PBE gives the B1 PbSe(110) surface (slab thickness = 13.1 Å) an electron affinity χ of 3.8 eV. Experiment gives PbSe (Fm-3m) an electron affinity of 4.2 eV. PBE predicts that the trigonal ordered In0.5Ga0.25Al0.25N(11-20) surface (P3m1, trigonal) (slab thickness = 5.1 Å) has an electron affinity χ of 4.6 eV. PBE+D3 predicts that a sheet of Sn3S2Se4 (R3) (1 layer) (remark: doubtful) has an electron affinity χ of 5.3 eV. PBE predicts that the WZ AlAs(10-10) surface (slab thickness = 17.4 Å) has an electron affinity χ of 3.8 eV. In the lab, AlAs (zincblende, F-43m) shows an electron affinity of 3.51 eV (298 K). HSE06 predicts that the rhombohedral ZnGeN2(11-20) surface (R3m, rhombohedral) (slab thickness = 4.8 Å) has an electron affinity χ of 4.9 eV. rSCAN predicts that a (110) film of AlN (about 11 Å thick, with B for the outermost Al) has an electron affinity χ of 5.1 eV. LDA gives the (010) surface of Pb2ZrTiO6 (Amm2) (4.0 Å film) an electron affinity χ of 3.6 eV. r2SCAN gives an atomically thin sheet of trigonal TiPI (P3m1, trigonal) (1-layer slab) (remark: doubtful) an electron affinity χ of 3.8 eV.